Simulation summary

| crystal | symmetry | case | functional | remark | minimum Fe–Al distance at maximum stress among atoms that are neighbors in the unstrained crystal [Å] | maximum Fe–Al bond length at peak stress (bonds as defined in the unstrained crystal) [Å] | shortest Fe–Fe bond length at peak stress among bonds present in the unstrained crystal [Å] | longest Fe–Fe bond length at peak stress (bonds as defined in the unstrained crystal) [Å] | shortest Al–Al bond length at peak stress among bonds present in the unstrained crystal [Å] | longest Al–Al bond length at peak stress (bonds as defined in the unstrained crystal) [Å] |
|---|---|---|---|---|---|---|---|---|---|---|
| iron monoaluminide | Pm-3m | under uniaxial tension along [110], all other stress components relaxed | r2SCAN | a lower, probably false magnetic state was set aside; run without spin, though a magnetic state lies lower at the highest stress; past the first instability in r2SCAN | 2.41 | 2.89 | 2.68 | 3.25 | 2.68 | 3.25 |